{"compound": "RuPt2CuAl2", "space_group": "P-4m2", "method": "HSE06", "DOS within ~0.4 eV of EF [states/eV per atom]": 0.424}